At the r2SCAN + T-matrix and Boltzmann transport level, substitutional nickel in carbon (C) (Fd-3m, No. 227) (defects of charge +2, ignoring scattering from mobile carriers) (remark: this method missed its lab check on dopants that give free carriers) shows a critical defect concentration for a 10% drop in κ_L at 300 K of 1.6e+18 cm^-3 and a critical defect concentration for a 50% drop in κ_L at 300 K of 2.5e+19 cm^-3.
According to PBEsol (partly with r2SCAN force constants) + T-matrix and Boltzmann transport, interstitial nitrogen in zinc-blende GeSi (ordered approximant, net defect charge +1 e, e-ph scattering omitted) (remark: the same calculation in r2SCAN missed its lab check on dopants that give free carriers; rough, as its electronic state depends on the k-points; the real, disordered material conducts heat much less well; rough, as an atom is too loosely held to be harmonic; the force constants are rough) has a critical defect concentration for a 10% drop in κ_L at 300 K of 1.9e+18 cm^-3 and a critical defect concentration for a 50% drop in κ_L at 300 K of 3.5e+19 cm^-3.
At the HSE06 (partly with r2SCAN force constants) + T-matrix and Boltzmann transport level, silicon on the zinc site in zinc telluride (ZnTe) (F-43m, No. 216) (neutral charge state, relaxed off-site Si, interstitial-vacancy-like configuration) (remark: the same calculation in r2SCAN missed its lab check) shows a critical defect concentration for a 10% drop in κ_L at 300 K of 9.5e+18 cm^-3 and a critical defect concentration for a 50% drop in κ_L at 300 K of 1.3e+20 cm^-3.
At the PBEsol (partly with r2SCAN force constants) + T-matrix and Boltzmann transport level, interstitial arsenic in alpha-beryllium oxide (q = +3, without phonon-carrier scattering, orientational average) (remark: the same calculation in r2SCAN missed its lab check on dopants that give free carriers; the defect's scattering is probably a little low) shows a critical defect concentration for a 10% drop in κ_L at 300 K of 2.5e+18 cm^-3 and a critical defect concentration for a 50% drop in κ_L at 300 K of 2.9e+19 cm^-3.
At the r2SCAN + T-matrix and Boltzmann transport level, As on O's site in α-Ga2O3 (R-3c) (charge +5, As relaxed off the site, like an interstitial beside a vacancy, no free-carrier scattering, averaged over directions) (remark: this method missed its lab check on dopants that give free carriers; the defect's scattering is probably a little low; rough, as a distortion around the defect is nearly unstable) shows a critical defect concentration for a 10% drop in κ_L at 300 K of 8.7e+18 cm^-3 and a critical defect concentration for a 50% drop in κ_L at 300 K of 1.3e+20 cm^-3.
According to r2SCAN + T-matrix and Boltzmann transport, molybdenum on the indium site in wurtzite indium nitride (P6₃mc, No. 186) (q = +3, without phonon-carrier scattering, orientational average) (remark: this method missed its lab check on dopants that give free carriers; the defect's scattering is probably a little low; the change in the bonds probably reaches beyond the atoms calculated) has a critical defect concentration for a 10% drop in κ_L at 300 K of 4.4e+18 cm^-3 and a critical defect concentration for a 50% drop in κ_L at 300 K of 7.3e+19 cm^-3.
According to HSE06 (partly with r2SCAN force constants) + T-matrix and Boltzmann transport, iron on the indium site in bixbyite indium oxide (In(S₆) site, +1 charge state, 4 unpaired electrons, without free-carrier scattering) (remark: the same calculation in r2SCAN missed its lab check on dopants that give free carriers; the defect's scattering is probably a little low; leaves out scattering by the defect's spin or reorientation; the change in the bonds probably reaches beyond the atoms calculated) has a critical defect concentration for a 10% drop in κ_L at 300 K of 1.2e+20 cm^-3.
At the HSE06 (partly with r2SCAN force constants) + T-matrix and Boltzmann transport level, ruthenium on the carbon site in 4H-silicon carbide (4H structure, quasi-cubic C site, q = 0, isotropic average) (remark: the same calculation in r2SCAN missed its lab check; from a small supercell, whose images affect the defect strongly; rough, as it relaxed to another structure than r2SCAN's; that move may be an artifact of one k-point) shows a critical defect concentration for a 10% drop in κ_L at 300 K of 1.1e+18 cm^-3 and a critical defect concentration for a 50% drop in κ_L at 300 K of 2.6e+19 cm^-3.